Simulation summary

When YScInN3 (P3m1) is calculated with PBEsol, the lattice parameter a is 3.321 angstrom, the lattice constant c is 7.946 angstrom, the D_calc is 6.362 g/cc and the mean distance to the closest neighbouring atom is 2.305 angstrom.
When AlB2P3 (Cmcm) is calculated with HSE06@PBE, the computed band gap is 0.99 eV.